First-principles data

compound, space group, case, theory, remark, result
the aqueous oxidation of the Si-H bond of SiH(GeH3)(OH)-H (a cluster model of SiGe) by peracetic acid, -, "3 further explicit waters, etchant at 1 mol/L, multistep oxidation", r2SCAN-D4/SMD//B3LYP-D4, this method missed its lab check, "relative Gibbs energy of the pre-reactive complex (25 °C, separated reactants as zero) 15.1 kJ mol⁻¹; relative free energy ΔG of the adduct IM1 at 25 °C (separated reactants taken as zero) 52.6 kJ mol⁻¹; relative Gibbs energy of the adduct INT2 (25 °C, separated reactants as zero) 31.4 kJ mol⁻¹; Gibbs energy of the third transition state relative to the separated reactants (H-O forms, Si-H breaks, O-O breaks and 3 H transfers, 25 °C) 55.7 kJ/mol; relative free energy of the product complex (PC) at 25 °C, with the sum of the isolated reactants set to zero -426.1 kJ mol⁻¹"
Σ3 (111)[1-10] symmetric tilt grain boundary in CsCl-type RuAl, -, "pulled along its normal at 0 K with the lateral lattice held, 28-site bicrystal 4.2 Å across at its narrowest with boundaries 12 Å apart, 450 eV cutoff, strain counted from the clean bicrystal's length, tension positive", DFT-PBEsol, not fully relaxed, σn at ε = 19.5% 19.6 GPa; σn at ε = 21% 18.8 GPa
orthorhombic Hf0.5Zr0.5O2(100) on amorphous SiO2, -, Si atom (bonded to 3 O at 1.61 to 1.62 Å and 1 Si at 2.33 Å; 1.2 Å from the defect's centre; 5.7 Å into the amorphous SiO2 from the interface) at an O vacancy (charge 0; 5.8 Å into the amorphous SiO2 from the interface) in a stack, r2SCAN ΔSCF on HSE06 geometries, atoms' shifts narrowly missed their lab check; one small model of the interface; the alloy is an ordered stand-in; the frozen core made Si's shifts 12% too large in test molecules, Si 2p binding energy shift relative to the average inside the defect-free amorphous SiO2 -0.89 eV
gas-phase reaction Hf(MeCp)2(CH3)2 + cyclo[OSiH2OSiH2OSiH2] → Hf(OSiH2OSiH2OSiH2(cyclo[C(CH3)CHCHCHCH]))(MeCp)(CH3)2, -, second reactant: a molecular model of a siloxane ring of three Si; surface modeled: silica, PW6B95-D3(BJ)//ωB97X-D3(BJ), not checked against measurements, enthalpy change of the reaction at 298 K 63.5 kJ mol⁻¹
α-AlF3(01-12) carrying one AlF3 adspecies, -, "ligand transfer F* + TiCl4 → Cl* + TiFCl3, which hands Cl to the added Al atom (originally bonded to 5 F; already with 1 Cl in place of as many F), 1.92 nm² cell", HSE06-D3(BJ)//r2SCAN+rVV10, r2SCAN+rVV10 missed its lab check on barriers; a higher saddle may lie on the way; a lower path may exist; the barrier may be largely the molecule's release from another site, "intrinsic activation energy (relative to the adsorbed reactant) 1.69 eV; transition state energy with respect to the separated reactants 0.14 eV; backward barrier from the adsorbed product state 1.62 eV; overall energy barrier, desorption included (largest energy rise from any state to any later state) 1.85 eV"
C2H4/wz-ZnO(10-10) (clean), -, "coverage 0.75 per nm², intact", ωB97M-V//r2SCAN+rVV10, -, "E_slab+ads − E_slab − E_ads,free -0.81 eV"
amorphous gallium-zinc oxide (1:1 Ga:Zn), -, "O atom (neighbours Ga at 1.86 Å (which has 4 O), Ga at 1.88 Å (4 O), Ga at 1.99 Å (5 O)), defect-free, quenched sample 6", r2SCAN ΔSCF, not checked against measurements; a learned potential made the glass, O 1s BE shift vs. mean O BE of the defect-free film 0.26 eV
cubic aluminum (Al), "Fm-3m, no. 225", "Ti randomly substituted for Al, 12.0 per 100 lattice sites", LDA on PBEsol geometries, -, density of states at the Fermi level 0.52 states/(eV atom)
gas-phase ion-pair formation e⁻ + SiMe3(tBu) → SiMe3⁻ + tBu⁺ + e⁻, -, -, CCSD(T)//ωB97X-D3(BJ), not checked against measurements, thermochemical reaction threshold ΔE(0 K) 9.49 eV
sixfold-coordinated site on GaF3(01-12), -, "reaction Ga* + 3 F* + 2 H(Me2amd)(g) → Ga vacancy + GaF(Me2amd)2(g) + 2 HF(g) (Me2amd = N,N'-dimethylacetamidinate) at a top Ga atom (originally bonded to 6 F), 2.01 nm² cell", r2SCAN+rVV10, this method missed its lab check on which materials etch, energy of the overall reaction per atom removed 4.19 eV
amorphous Ga2O3, -, "Ga atom (with a share of the trapped electrons; neighbours O at 1.91, 2.01, 2.01, 2.09 and 2.13 Å; nearest metal Ga at 2.73 Å; 1.72 Å from the defect) at an O vacancy (charge 0; the missing O was bonded to 4 Ga; nearest metals Ga at 1.2 Å, Ga at 1.7 Å, Ga at 2.2 Å, Ga at 2.5 Å and Ga at 3.5 Å)", LAK on r2SCAN geometries, such values missed their lab check; a learned potential made the glass, ⁷¹Ga quadrupolar coupling constant C_Q -5.1 MHz; asymmetry parameter η of the electric field gradient tensor 0.54
Cu(111) (clean surface), -, "C atom (bonded to 3 H and C; one of 4 alike) of intact adsorbed Hf(NEtMe)4, coverage 0.67 per nm²", r2SCAN+rVV10, -, d_C-H 1.09 Å; r(C-C) 1.53 Å; z − z(top heavy atom of the adsorbate-free surface) 6.8 Å
interstitial H near the interface of SiO2 on Si0.75Ge0.25(001) strained to Si, -, "1.0 Å into the amorphous SiO2 from interface 2, bonded to 1 O at charge +1, bonded to 1 Si at charge -1", DFT-HSE06, one site in one model; a metastable level; its rebonding leaves an atom further out short of a bond; this method missed its lab check; includes rebonding, ε_vert(0→+1) − E_VBM(Si0.75Ge0.25) -0.07 eV; lattice relaxation energy following the vertical 0 → +1 transition 0.75 eV; ΔQ (+1/0) 6.6 amu^½ Å
cubic gold (Au), "Fm-3m, no. 225", "one carbon atom captured by a single vacancy, C next to 5 Au", PBEsol on rescaled r2SCAN geometries, not checked against measurements, "Eb of interstitial C to the vacancy (no ZPE, Eb > 0 for attraction) 0.24 eV; vacancy trap binding energy for the carbon interstitial (attraction positive, r2SCAN ZPVE included) 0.26 eV"
gas-phase reaction SiH3N(CH3)2 + CH3C(O)OH → SiH3OC(CH3)(O) + HN(CH3)2, -, -, transition-state theory with Eckart tunneling on PBE0-D3(BJ)//ωB97X-D3(BJ), "the same calculation in ωB97M-V missed its lab check on rates; overstated, as the saddle lies below the reactants", "log10 rate constant (cm3 molecule-1 s-1, 100 °C, high-P limit) -11.6; log10 rate constant (cm3 molecule-1 s-1, 200 °C, high-P limit) -12.4; log10 rate constant (cm3 molecule-1 s-1, 300 °C, high-P limit) -12.9; log10 rate constant (cm3 molecule-1 s-1, 400 °C, high-P limit) -13.2"
"bare tetragonal SrTiO3(001), TiO2-ended", -, "ordered monolayer of the amine C8H19N (R-NH2 → RNH2*, R = octyl)", r2SCAN+rVV10 on rev-vdW-DF2 geometries, "not checked against measurements; a small difference, which magnifies errors", ΔE_rxn per additional molecule for a coverage change from 3.30 to 4.95 nm⁻² (exothermic if negative) -1.5 eV